Calculated properties

r²SCAN run on CSi4 in Imm2, +4.5% biaxial strain parallel to (001) finished: mean in-plane stress, positive in tension = 9.432 GPa